{"formula": "an O vacancy near the interface of amorphous La2O3 on amorphous SiO2", "case": "1.5 Å into the amorphous La2O3 from interface 2, at a site bonded to 4 La", "xc": "DFT-r2SCAN", "remark": "one site in one model; the glass itself may hold the carrier; a nearby site is lower; a lower state of another sort isn't counted; not converged with the cell's size; a lower structure may be missing; the same calculation in HSE06 missed its lab check", "transition level above valence band of amorphous La2O3 (+2/+1) [eV]": 2.78}